With r2SCAN, we obtain for V_O defect in the interface region of a-SiO₂ on a-InGaZnO₄, interface model 2 (2.1 Å deep in a-InGaZnO₄, measured from interface 2) (remark: one site in one model; one charge is only metastable; the glass itself may hold the carrier; a lower structure may be missing; the same calculation in HSE06 missed its lab check) a Fermi level above the amorphous InGaZnO₄ VBM at which charge states +2 and 0 have equal formation energy of 2.45 eV.